First-principles data

r2SCAN+rVV10 run on Np1 S4 Sr2 in Pbam finished: nearest neighbours (Np–S) = 2.64 Å, nearest neighbours (Sr–S) = 2.96 Å
DFT-r2SCAN run on B7 Bi3 O12 in P-1 finished: nearest neighbours (B–O) = 1.34 Å, nearest neighbours (Bi–O) = 2.35 Å
DFT-r2SCAN run on MgHfRhGa in F-43m finished: nearest neighbours (Hf–Ga) = 2.79 Å, nearest neighbours (Hf–Rh) = 2.79 Å, nearest neighbours (Mg–Rh) = 2.79 Å
DFT-r2SCAN run on In9 Mg3 Pd2 in Immm finished: nearest neighbours (In–In) = 2.86 Å, nearest neighbours (Pd–In) = 2.86 Å, nearest neighbours (Mg–Pd) = 2.89 Å, nearest neighbours (Mg–In) = 3.17 Å